DFT results

compound, system, method, remark, result
amorphous In-Zn-O with In:Zn = 1:2, "O atom (bonded to 2 In and 2 Zn; 2.88 Å from the defect) at an O vacancy with one H 3.9 Å away (charge -1; as H on metal; the missing O was bonded to 1 In and 3 Zn; the metals nearest to the vacant site are In at 1.7 Å, Zn at 1.8 Å, In at 2.4 Å, In at 2.5 Å and Zn at 3.2 Å)", LAK on r2SCAN geometries, "such values missed their lab check; a learned potential made the glass; it may ionize in a larger cell; metals trap two of the electrons, and in HSE06 such forms are almost never as stable as charge +1; includes a lasting rearrangement of the glass; the sign means little, as η is near 1", ¹⁷O NMR quadrupolar coupling parameter C_Q -1.38 MHz
amorphous indium gallium zinc oxide with an atomic ratio of In:Ga:Zn = 1:4:1, "O atom (bonded to 3 In; 2.35 Å from the defect) at interstitial H (charge +1; as a hydroxyl; nearest metals Ga at 2.4 Å, In at 2.7 Å, Ga at 3.0 Å, Zn at 3.1 Å and Ga at 3.4 Å)", HSE06 on r2SCAN geometries, such values missed their lab check; a learned potential made the glass, ¹⁷O NMR quadrupolar coupling parameter C_Q 5.20 MHz
amorphous In-Zn oxide (In:Zn = 1:1), "O atom (neighbours In at 2.10 Å (which has 6 O), In at 2.14 Å (5 O), In at 2.15 Å (6 O); 2.86 Å from the defect) at interstitial H (charge -1; as H on metal; nearest metals Zn at 1.6 Å, In at 1.9 Å, Zn at 2.2 Å, In at 3.2 Å and In at 3.2 Å)", LAK on r2SCAN geometries, such values missed their lab check; a learned potential made the glass; usually not the lowest form at this charge, ¹⁷O NMR quadrupolar coupling parameter C_Q 4.86 MHz; EFG tensor asymmetry 0.34
amorphous Ga-Zn-O with Ga:Zn = 1:5, "O atom (bonded to 4 Zn; 3.37 Å from the defect) at an O vacancy (charge +2; the missing O was bonded to 1 Ga and 3 Zn; nearest metals Zn at 1.8 Å, Zn at 2.1 Å, Zn at 2.3 Å, Ga at 2.5 Å and Zn at 3.2 Å)", HSE06 on r2SCAN geometries, such values missed their lab check; a learned potential made the glass, ¹⁷O NMR quadrupolar coupling parameter C_Q 2.68 MHz